First-principles data

When a neutral H interstitial in Li (space group Im-3m) (54-atom cell, from the pure elements) is calculated with DFT-PBE (remark: doubtful: it includes the strain energy of another functional's geometry), the ΔEf is -0.52 eV.